DFT results

MACE-MPA-0 (machine-learned potential) predicts that BaBe2Sb2 (space group I4/mmm) (remark: doubtful: the cell is unstable against strain in DFT) has an incompressibility of 56 GPa.

PBEsol predicts that MoAu3 (space group Pmmn) has an incompressibility of 201 GPa.

PET-OMAD-S (machine-learned potential) gives Y3SnSb4 (space group Pm-3m) an incompressibility of 57 GPa.

PET-OMAD-S (machine-learned potential) gives CoGaGe (space group F-43m) an incompressibility of 133 GPa.

LDA predicts that InSiTe3 (space group R-3) has an incompressibility of 29 GPa.

PET-OMat-S (machine-learned potential) gives LaLu2Ga2 (space group I4/mmm) an incompressibility of 54 GPa.

PBEsol predicts that CoNi2Al3 (space group P4/mmm) has an incompressibility of 179 GPa.

PET-OMat-S (machine-learned potential) predicts that MgGa2Se4 (space group I-42m) has an incompressibility of 35 GPa.

PBEsol predicts that K3In2I5 (space group I4/mmm) has an incompressibility of 14 GPa.

PET-MAD-S 1.6 (machine-learned potential) predicts that ZrW2N3 (space group R32) has an incompressibility of 302 GPa.

PBEsol gives ScRhNiIn (space group F-43m) an incompressibility of 149 GPa.

PET-OMAD-S+D3(BJ) (machine-learned potential) gives ordered Sb2S0.5Se0.5Te2 (space group Pm) an incompressibility of 51 GPa.

HSE06 gives ZrNbAl4 (space group F-43m) an incompressibility of 136 GPa.

PET-OMAD-S (machine-learned potential) gives ordered In0.5Ga0.5P0.5As0.5 (space group P2221) an incompressibility of 64 GPa.

SOGGA gives SrCd2F6 (space group P-31m) an incompressibility of 60 GPa.

HSE06 predicts that IrCu3 (space group Pm-3m) has an incompressibility of 189 GPa.